Simulation summary

Task: estimate the r2SCAN-L result for ErSBr (space group #59).
Answer: hole mass (harmonic mean over directions) 0.499 m_e and largest spin moment on one atom 2.841 μB

Q: What does TASK give for BaPbSO6 (space group #149) (remark: doubtful)?
A: The hole mass (harmonic mean over directions) is 4.850 m_e.

Q: What does r2SCAN give for AgCu2AsS4 (space group #31) (remark: doubtful)?
A: The hole mass (harmonic mean over directions) is 0.299 m_e.

Q: What does rVV10 give for Zn2SeCl2 (space group #164) (remark: doubtful)?
A: The hole mass (harmonic mean over directions) is 0.343 m_e.

Q: What does r2SCAN give for NaLiSeO4 (space group #82) (remark: doubtful)?
A: The hole mass (harmonic mean over directions) is 7.919 m_e.

Q: What does r2SCAN+SOC give for AlInPSb (space group #8)?
A: The hole mass (harmonic mean over directions) is 0.180 m_e and the energy of mixing from Al2PSb and In2PSb in the Cm structure is -3.920 meV/atom.

Q: What does TM give for Al6PAs5 (space group #115)?
A: The hole mass (harmonic mean over directions) is 0.287 m_e.

Q: What does r2SCAN give for RaMgAsH (space group #156)?
A: The hole mass (harmonic mean over directions) is 0.868 m_e.

Task: estimate the HLE17 result for InAu2AsSe4 (space group #1).
Answer: hole mass (harmonic mean over directions) 0.798 m_e

Q: What does SG4 give for InGa5ScP7 (space group #160)?
A: The hole mass (harmonic mean over directions) is 0.379 m_e.

Q: What does MS-PBEl give for K2Li2SeTe (space group #99) (remark: doubtful)?
A: The hole mass (harmonic mean over directions) is 0.827 m_e.

Task: estimate the WC result for MgSiO3 (space group R32).
Answer: hole mass (harmonic mean over directions) 2.732 m_e

Task: estimate the rVV10 result for Ac2YTl3Te6 (space group #12).
Answer: hole mass (harmonic mean over directions) 0.253 m_e

Q: What does r2SCAN give for Li2GeSeTe (space group #11)?
A: The hole mass (harmonic mean over directions) is 0.809 m_e.

Q: What does r2SCAN+D4 give for ZnCdInPN4 (space group #7)?
A: The hole mass (harmonic mean over directions) is 1.018 m_e.

Task: estimate the MGGAC result for SrPbZnO2ICl (space group #8).
Answer: hole mass (harmonic mean over directions) 0.969 m_e

Task: estimate the PBEsol result for CuGa2S3Br (space group #8) (remark: doubtful).
Answer: hole mass (harmonic mean over directions) 0.919 m_e

Q: What does r2SCAN+rVV10 give for Sn2GeSiO8 (space group #65)?
A: The hole mass (harmonic mean over directions) is 1.378 m_e.

Q: What does r2SCAN give for Sr2CoZnO2Se2 (space group P3m1) (remark: not the ground state)?
A: The hole mass (harmonic mean over directions) is 0.511 m_e and the largest spin moment on one atom is 2.337 μB.

Task: estimate the mBJ result for GaBiO4 (space group #65) (remark: doubtful).
Answer: hole mass (harmonic mean over directions) 1.833 m_e

Task: estimate the r2SCAN result for BaPbCdO2Cl2 (space group #8).
Answer: hole mass (harmonic mean over directions) 2.072 m_e

Task: estimate the SCAN+rVV10 result for In2PbCl2Br2 (space group #12).
Answer: hole mass (harmonic mean over directions) 0.788 m_e

Task: estimate the TM result for NaAg2BiBr6 (space group #146) (remark: doubtful).
Answer: hole mass (harmonic mean over directions) 1.191 m_e

Q: What does rev-vdW-DF2 give for AgLaTe2 (space group #166)?
A: The hole mass (harmonic mean over directions) is 0.493 m_e.

Q: What does r2SCAN+D3(BJ) give for Na2ZrBr6 (space group Fm-3m) (remark: doubtful)?
A: The hole mass (harmonic mean over directions) is 1.088 m_e.

Q: What does HISS+SOC give for Zn2SnTeSe3 (space group #8)?
A: The hole mass (harmonic mean over directions) is 0.292 m_e and the energy of mixing from Zn2SnSe4 and Zn2SnTe4 in the P-42m structure is 10.88 meV/atom.

Q: What does TASK give for Zn4Se3Te (space group #156)?
A: The hole mass (harmonic mean over directions) is 0.355 m_e.

Task: estimate the PBEsol result for Na2YScTe4 (space group #10).
Answer: hole mass (harmonic mean over directions) 0.286 m_e, shear modulus (Hill average) 20.19 GPa, Young's modulus (Hill average) 50.48 GPa, highest zone-centre vibration of the computed cell 224.3 cm⁻¹, Poisson's ratio (Hill average) 0.250 and longitudinal speed of sound in a polycrystal 3.526 km/s

Task: estimate the r2SCAN result for GaAl3AsSb3 (space group #160).
Answer: hole mass (harmonic mean over directions) 0.166 m_e

Q: What does PBEsol give for Sr3Se2Te (space group #164)?
A: The hole mass (harmonic mean over directions) is 0.416 m_e, the shear modulus (Hill average) is 26.35 GPa, the Young's modulus (Hill average) is 65.27 GPa, the elastic constant C11 is 74.37 GPa and the elastic constant C12 is 21.25 GPa.

Task: estimate the revTPSS result for CsLaO2 (space group #160) (remark: doubtful).
Answer: hole mass (harmonic mean over directions) 2.877 m_e

Q: What does r2SCAN give for Y3Sc2InN6 (space group #156)?
A: The hole mass (harmonic mean over directions) is 0.445 m_e.